* hydroxylated wurtzite ZnO(10-10), with 3.0 terminal OH, 3.0 bridging OH and 3.0 H2O per nm², Al atom (in C4H10AlO; bonded to O and C, and to 2 O of the surface) of the adsorbed product of the step O-H* + AlMe2(OiPr) → O-AlMe(OiPr)* + CH4, coverage 0.75 per nm²: PBEsol ΔSCF on r2SCAN+rVV10 geometries (remark: not checked against measurements; the product may have lower forms) shift in aluminum 2p3/2 binding energy from that of aluminum bonded to O and 2 C in dimethylaluminium isopropoxide vapour -1.34 eV
* (0001) surface of AlN with three fluorine atoms for every four outermost aluminum atoms, surface Al atom (bonded to 3 N; 2.0 Å below the adsorbate-free surface's top heavy atom) beside intact adsorbed SiH2Cl2, surface coverage 1.00 nm⁻²: PBEsol ΔSCF on r2SCAN+rVV10 geometries (remark: its lab check passed, but had no case like this; the slab has an unscreened polarization field; the slab's own field lowers the top's lines by roughly 0.55 eV against the substrate's; at best metastable, as a reacted form is lower; a bond of the surface opens) E_B(Al 2p3/2) − E_B(substrate Al 2p3/2) 0.68 eV
* amorphous Al2O3 with 7.2 OH per nm², surface Al atom (bonded to 4 O, and to N of the adsorbate; 1.7 Å below the adsorbate-free surface's top heavy atom) beside intact adsorbed SiH2(NEt2)2, coverage 0.45 per nm²: PBEsol ΔSCF on r2SCAN+rVV10 geometries (remark: its lab check passed, but had no case like this; one small patch, and a learned potential made the glass; the surface is metastable, as it has a lower form) E_B(Al 2p3/2) − E_B(substrate Al 2p3/2) 0.55 eV